A Cr-on-Mg substitution in majindeite (Mg2Mo3O8) (2b site (1/3, 2/3, 0)) was studied in r2SCAN with HSE06 band edges (remark: further charges may be stable), where its number of unpaired electrons in the +3 charge state equals 3, its number of unpaired electrons in the +2 charge state equals 2, its number of unpaired electrons in the +1 charge state equals 3 and its number of unpaired electrons in the 0 charge state equals 4.
Within r2SCAN+rVV10 with HSE06 band edges, Zn vacancy in CdZnSe2 in Cm (site 2a at 0.49 0 0.48) (remark: further charges may be stable) is found to have a number of unpaired electrons in the +2 charge state of 0.00, a number of unpaired electrons in the 0 charge state of 0.00, a number of unpaired electrons in the -1 charge state of 1 and a number of unpaired electrons in the -2 charge state of 0.00.
A S-on-F substitution in Ba1 F12 Sb2 in P-1 (crystallographic site 2i, (x, y, z) = (0.24, 0.4, 0.55)) was studied in r2SCAN+rVV10 with HSE06 band edges (remark: further charges may be stable), where its number of unpaired electrons in the +3 charge state equals 0.00, its number of unpaired electrons in the +2 charge state equals 1, its number of unpaired electrons in the +1 charge state equals 2, its number of unpaired electrons in the 0 charge state equals 1 and its number of unpaired electrons in the -1 charge state equals 0.00.
Within r2SCAN+rVV10 with HSE06 band edges, a N-on-Se substitution in Cl2 Hg3 Se2 in I213 is found to have a number of unpaired electrons in the +3 charge state of 2, a number of unpaired electrons in the +2 charge state of 1, a number of unpaired electrons in the +1 charge state of 0.00, a number of unpaired electrons in the 0 charge state of 1 and a number of unpaired electrons in the -1 charge state of 0.00.
Within r2SCAN with HSE06 band edges, a Sn-on-Bi substitution in Ag3 Bi1 Cd2 O6 in C2/m is found to have a number of unpaired electrons in the 0 charge state of 1 and a number of unpaired electrons in the -1 charge state of 0.00.
Within r2SCAN with HSE06 band edges, Mg on Li's site in Li3BS3 in Pnma (site 4c at 0.0 0.25 0.05) (remark: further charges may be stable) is found to have a number of unpaired electrons in the +1 charge state of 0.00 and a number of unpaired electrons in the 0 charge state of 1.
An interstitial Pd atom in diamond (C) was studied in r2SCAN with HSE06 band edges, where its number of unpaired electrons in the +2 charge state equals 0.00, its number of unpaired electrons in the +1 charge state equals 1, its number of unpaired electrons in the 0 charge state equals 0.00 and its number of unpaired electrons in the -1 charge state equals 1.
Within r2SCAN with HSE06 band edges, a F-on-O substitution in Ga1 O6 Sr2 Ta1 in I4/m (Wyckoff site 8h, x = 0.22, y = 0.28, z = 0) (remark: further charges may be stable) is found to have a number of unpaired electrons in the +1 charge state of 0.00 and a number of unpaired electrons in the 0 charge state of 1.
Within r2SCAN with HSE06 band edges, an interstitial Li atom in O6 S2 Sn1 in P21/c is found to have a number of unpaired electrons in the +1 charge state of 0.00 and a number of unpaired electrons in the 0 charge state of 1.
Zr on Ge's site in Ge4Se3S in P-1 (site 2i at 0.24 0.62 0.62) was studied in r2SCAN+rVV10 with HSE06 band edges (remark: further charges may be stable), where its number of unpaired electrons in the +2 charge state equals 0.00 and its number of unpaired electrons in the +1 charge state equals 1.
A vanadium-on-Sn substitution in stannite-type Cu2ZnSnSe4 was studied in r2SCAN with HSE06 band edges, where its number of unpaired electrons in the 0 charge state equals 1.
Antisite In on the P sublattice in Ca3 In1 P3 in Pnma (4c site (0.05, 0.25, 0.37)) was studied in r2SCAN with HSE06 band edges, where its number of unpaired electrons in the -1 charge state equals 1 and its number of unpaired electrons in the -2 charge state equals 0.00.